crystal; space group; system; functional; remark; work function φ [eV]
Au3Ga2Al; -; (001)-oriented slab, ~10 Å slab cut parallel to {001} of the tetragonal parent structure, with Ag occupying the outermost Au sites; DFT-PBEsol; -; 3.8
BaIn3Bi(1 0 0) surface; I4mm, no. 107; t_film = 7.3 Å; HISS; doubtful: the cells may differ in a second way, such as a distortion that only some of them made, so their differences needn't come from the stated change; 3.6
Ca3Mg2Al7(1 0 0) surface; C2/m, no. 12; t_film = 4.6 Å; DFT-PBEsol; -; 3.5
Co5CuGa4(1 1 0) surface; P4/mmm, no. 123; t_film = 6.0 Å; HSE12s; doubtful; 4.2
TiNbSb(1 0 0) surface; I4mm, no. 107; t_film = 5.3 Å; DFT-PBEsol; -; 3.7
ScRhCuSi2(1 0 0) surface; I-4m2, no. 119; t_film = 7.7 Å; AM05; -; 3.9
ScCuIn(11-20) surface; P63/mmc, no. 194; t_film = 4.5 Å; DFT-PBEsol; -; 4.2
Zr2CoNi(0 1 0) surface; P21/m, no. 11; t_film = 8.0 Å; DFT-PBEsol; -; 4.1
Ta2Mo3S10; Cm, no. 8; 2D form, 1 monolayer; r2SCAN+SOC; -; 6.0
ScAgCuIn; F-43m; (110) surface, 9.2 Å film; DFT-r2SCAN; -; 4.1
Zr2TiTe6; C2/m, no. 12; 2D form, number of layers: 2; r2SCAN+D3(BJ); -; 5.0
GdPd2In(1 1 0) surface; Fm-3m, no. 225; t_film = 4.8 Å; DFT-PBEsol; -; 3.2
Y3RhGa3Sn2; -; (10-10)-oriented slab, thickness ≈ 12 Å, indices referred to the ordered cell; HSE12s; -; 3.4
VSnSSe3; Pm, no. 6; 2D form, 1 monolayer; rVV10; -; 5.6
TiMoReS6; -; 2D form; DFT-PBEsol; -; 5.5
Pt4NiCu4; -; (001)-oriented slab, thickness ≈ 7 Å, indices referred to the ordered cell; DFT-HSE06; -; 5.0
MoAs2(1 1 0) surface; C2/m, no. 12; t_film = 12.1 Å; r2SCAN+SOC; -; 4.8
IrNi5Zn4(1 0 1) surface; P4/mmm, no. 123; t_film = 7.8 Å; DFT (LDA); -; 4.0
LaPtGa2Al; Imm2; (100) surface, 4.3 Å film; rev-vdW-DF2; -; 4.0
TiSTe; P2/m, no. 10; 2D form, number of layers: 4; r2SCAN+D3(BJ); -; 5.2
Zr3RhN; Cmcm; (110) surface, 12.5 Å film; DFT-HSE06; -; 3.3
Ba2NiZn(11-20) surface; R3m, no. 160; t_film = 6.5 Å; r2SCAN+rVV10; -; 2.5
Rb2WBr6(1 1 1) surface; Fm-3m, no. 225; t_film = 17.9 Å; DFT-PBEsol; -; 4.2
Ni5GeAs2; Immm; (001) surface, 5.6 Å film; DFT-PBEsol; -; 5.0
2H-MoSSe; P63mc, no. 186; 2D form, number of layers: 4; rev-vdW-DF2; doubtful; 6.1
TaNbMoP3(0 1 0) surface; Cm, no. 8; t_film = 9.8 Å; DFT-PBEsol; -; 4.3
CuAl4(10-11) surface; R-3m, no. 166; t_film = 12.1 Å; r2SCAN+D3(BJ); -; 4.3
BaPt4Si4(1 0 0) surface; I4/m, no. 87; t_film = 12.7 Å; optPBE-vdW; -; 4.4
Mg4AgCu(1 0 0) surface; I422, no. 97; t_film = 6.5 Å; HISS; -; 3.3
Ta5Nb4Pt(1 1 0) surface; P4/mmm, no. 123; t_film = 9.3 Å; DFT-r2SCAN; -; 4.6
LaIrGe2; -; (001)-oriented slab, thickness ~9 Å, Ni replacing the outermost Ir atoms; BLYP; -; 3.3
Mg2In3; R-3m; (10-11) surface, 11.5 Å film; r2SCAN+rVV10; -; 3.8